Calculations on the gas-phase dissociative ionization e⁻ + Ru(EtCp)Me(CO) → Ru(EtCp)(CO) + CH3⁺ + 2 e⁻ with r2SCAN-D4//ωB97X-D3(BJ) (remark: not checked against measurements) yield a thermochemical reaction threshold ΔE(0 K) of 12.55 eV.

Calculations on the gas-phase ion-pair formation e⁻ + CoCl2(SMe2) → CoCl2⁻ + Me2S⁺ + e⁻ with PBE0-D3(BJ)//ωB97X-D3(BJ) (remark: not checked against measurements) yield a thermochemical reaction threshold ΔE(0 K) of 7.07 eV.

Calculations on the gas-phase ion-pair dissociation e⁻ + AlOCl₂ → AlOCl⁺ + Cl⁻ + e⁻ with r2SCAN-D4//ωB97X-D3(BJ) (remark: not checked against measurements) yield a thermochemical reaction threshold ΔE(0 K) of 9.70 eV.

Calculations on dissociative electron ionisation of an isolated BH₂F molecule into BHF⁺, atomic hydrogen and 2 outgoing electrons with ωB97M-V//ωB97X-D3(BJ) (remark: not checked against measurements) yield a thermochemical reaction threshold ΔE(0 K) of 12.31 eV.